Task: estimate the SevenNet-0 (machine-learned potential) result for the (10-10) Mn3Cu4Ge2 surface (P-62m, #189) (film 6.0 angstroms in thickness).
Answer: surface formation energy 1.05 J/m2